Al5AsSb4 (space group I-4m2) / DFT-LDA (remark: doubtful: it includes the strain energy of another functional's geometry) / E_f -0.2 eV atom⁻¹
Cu3Sr (space group No. 166) / GGA-PBEsol / E_f 0.0 eV atom⁻¹
Al4MoPt2Ti (space group No. 47) / r2SCAN+SOC / E_f -0.6 eV atom⁻¹
Be2MgSe4Zn (space group No. 82) / GGA-PBEsol / E_f -0.8 eV atom⁻¹